Ni-Cu-Au-Sn compound Ni₂CuAuSn₈ in #123, (1,1) superlattice
functional: DFT-r2SCAN
crystallographic density Dx: 8.399 g cm⁻³
mean nearest-neighbor separation: 2.743 Å
unit cell dimension a: 4.502 Å
unit cell dimension c: 12.95 Å
mean separation ⟨d⟩ between gold and its 8 closest neighbors: 2.873 Å
mean separation ⟨d⟩ between copper and its 8 closest neighbors: 2.763 Å

zirconium tantalum bismuth antimonide Zr₄Ta₂BiSb in #123, (2,2) superlattice
functional: DFT-r2SCAN
crystallographic density Dx: 10.22 g cm⁻³
mean nearest-neighbor separation: 3.037 Å
unit cell dimension a: 3.667 Å
unit cell dimension c: 25.56 Å
mean separation ⟨d⟩ between antimony and its 10 closest neighbors: 3.059 Å
mean separation ⟨d⟩ between bismuth and its 10 closest neighbors: 3.120 Å

palladium platinum telluride PdPtTe₂ in #164, (1,1) superlattice
functional: DFT-r2SCAN
crystallographic density Dx: 10.56 g cm⁻³
mean nearest-neighbor separation: 2.801 Å
unit cell dimension a: 4.195 Å
unit cell dimension c: 5.742 Å
mean separation ⟨d⟩ between platinum and its 8 closest neighbors: 2.808 Å
mean separation ⟨d⟩ between palladium and its 8 closest neighbors: 2.851 Å

YInCO in P63mc
functional: DFT-HSE06
crystallographic density Dx: 6.193 g cm⁻³
mean nearest-neighbor separation: 2.219 Å
unit cell dimension a: 3.589 Å
unit cell dimension c: 11.14 Å
mean separation ⟨d⟩ between indium and its 4 closest neighbors: 2.235 Å

MgMnSe2 in P4/nmm, 2 + 2 superlattice
functional: DFT-r2SCAN
remark: not the ground state
crystallographic density Dx: 4.822 g cm⁻³
mean nearest-neighbor separation: 2.729 Å
unit cell dimension a: 3.864 Å
unit cell dimension c: 10.94 Å
mean separation ⟨d⟩ between magnesium and its 6 closest neighbors: 2.735 Å
mean separation ⟨d⟩ between manganese and its 6 closest neighbors: 2.732 Å

chromium molybdenum boride CrMoB in #127, (1,1) superlattice
functional: DFT-r2SCAN
crystallographic density Dx: 8.196 g cm⁻³
mean nearest-neighbor separation: 2.138 Å
unit cell dimension a: 5.318 Å
unit cell dimension c: 4.550 Å
mean separation ⟨d⟩ between molybdenum and its 15 closest neighbors: 2.669 Å
mean separation ⟨d⟩ between chromium and its 15 closest neighbors: 2.615 Å

ordered TaMo₀.₅W₀.₅N in #11, (2,2) superlattice
functional: DFT-r2SCAN
crystallographic density Dx: 14.90 g cm⁻³
mean nearest-neighbor separation: 2.197 Å
unit cell dimension a: 6.167 Å
b: 3.084 Å
unit cell dimension c: 7.848 Å
interaxial angle β in the conventional cell: 90.00 degrees

Ba₂NiPtRu₂Ge₄ in #115, (1,1) superlattice
functional: DFT-r2SCAN
crystallographic density Dx: 7.978 g cm⁻³
mean nearest-neighbor separation: 2.629 Å
unit cell dimension a: 4.139 Å
unit cell dimension c: 12.41 Å
mean separation ⟨d⟩ between nickel and its 4 closest neighbors: 2.399 Å
mean separation ⟨d⟩ between platinum and its 4 closest neighbors: 2.453 Å

Ta-Ti compound TaTi in #129, (4,4) superlattice
functional: DFT-r2SCAN
crystallographic density Dx: 10.78 g cm⁻³
mean nearest-neighbor separation: 2.826 Å
unit cell dimension a: 3.338 Å
unit cell dimension c: 12.65 Å
mean separation ⟨d⟩ between tantalum and its 8 closest neighbors: 2.863 Å
mean separation ⟨d⟩ between titanium and its 8 closest neighbors: 2.821 Å

ordered Cs₀.₅Rb₀.₅CdSb in #99
functional: DFT-r2SCAN
crystallographic density Dx: 5.270 g cm⁻³
mean nearest-neighbor separation: 3.239 Å
unit cell dimension a: 4.942 Å
unit cell dimension c: 8.860 Å
mean separation ⟨d⟩ between cadmium and its 4 closest neighbors: 2.988 Å

TiCo₂AsP in #156, (3,3) superlattice
functional: DFT-r2SCAN
crystallographic density Dx: 6.606 g cm⁻³
mean nearest-neighbor separation: 2.273 Å
unit cell dimension a: 3.678 Å
unit cell dimension c: 17.49 Å
mean separation ⟨d⟩ between phosphorus and its 4 closest neighbors: 2.184 Å
mean separation ⟨d⟩ between arsenic and its 4 closest neighbors: 2.253 Å

magnesium hafnium niobium carbide MgHfNbC in #10, (1,1) superlattice
functional: DFT-r2SCAN
crystallographic density Dx: 7.530 g cm⁻³
mean nearest-neighbor separation: 2.434 Å
unit cell dimension a: 5.474 Å
b: 3.230 Å
unit cell dimension c: 7.988 Å
interaxial angle β in the conventional cell: 106.1 degrees